Calculated properties

When Mn3Pt (P63/mmc) is calculated with r2SCAN, the rigidity modulus is 66 GPa and the Young's modulus E is 167 GPa.
We ran Boltzmann equation in r2SCAN+U on wolframite-type manganese molybdate (remark: without scattering by spins) and found that its κ_lat anisotropy ratio (max/min) at room temperature from BTE calculations using r2SCAN with a Hubbard U correction is 2.62, its lattice thermal conductivity along the least conductive direction at room temperature (BTE, r2SCAN+U) is 2.73 W m⁻¹ K⁻¹, its κl,avg (300 K, phonon BTE, r2SCAN+U) is 4.76 W m⁻¹ K⁻¹ and its orientationally averaged lattice contribution to the thermal conductivity for a crystallite size of 50 nm at room temperature (DFT+U, r2SCAN functional) is 3.5 W m⁻¹ K⁻¹.
We ran r2SCAN on Li3Mg4Ni (P4/mmm) and found that its net spin moment is 0.00 Bohr magnetons per atom.
We ran PBEsol, with HSE06's band energies on chalcopyrite magnesium germanium arsenide and found that its acoustic scattering fraction of the p-type resistivity ρac/ρ (nearest 5%) is 5 %, its hole transport relaxation time τh is 120 fs, its μp ∥ c (uniaxial crystal) is 940 cm² V⁻¹ s⁻¹, its μh (best axis, full matrix elements) is 940 cm² V⁻¹ s⁻¹, its p-type Seebeck coefficient magnitude predicted by that model for 10¹⁸ carriers/cm³ is 310 μV/K and its HSE06 valence-band density-of-states mass is 0.33 m0.
We ran r2SCAN on Zr5ZnSb3 (P63/mcm) and found that its net spin moment is 0.00 Bohr magnetons per atom.
We ran r2SCAN+rVV10 on TlCuSe2 (I-42d) and found that its calculated density is 7.00 g/cm3, its ΔE vs. competing phases is 10 meV/atom, its cohesive energy is 3.25 eV per atom and its total DOS at the Fermi energy is 0.02 per eV per atom. Experimentally, it has a density of 7.11 g/cm³ (chalcopyrite, low-temperature form).
When Y4ZnTe3 (Cmcm) (wavelength: 633, thickness: 10) is calculated with r2SCAN+rVV10, the b* is 11, the chroma is 13, the integrated solar absorptance A_sol of an optically flat surface is 56 %, the T_vis (daylight, 10 nm thick film) is 55 %, the width of the photon-energy range with indefinite permittivity is 0.00 eV and the reflectivity difference ΔR between polarisations at λ = 633 nm is 5 points.
We ran HSE06 on copper(I) tetracyanoborate (#215) and found that its calculated energy gap is 4.82 eV.
When pyrochlore Y2Hf2O7 (Fd-3m) is calculated with r2SCAN0, the formation energy is -3.90 eV per atom.
When Cs2Gd4Cu4S9 (cesium gadolinium copper sulfide) (#12) is calculated with HSE06, the calculated Eg^dir is 1.74 eV.
When intermetallic Tb2Rh4Ga3 (#64) is calculated with r2SCAN, the electron-phonon resistivity at 300 K is 52.2 μΩ-cm.
When ScInS3 (scandium indium sulfide) (#160) is calculated with r2SCAN+rVV10, the bulk elastic modulus is 40 GPa.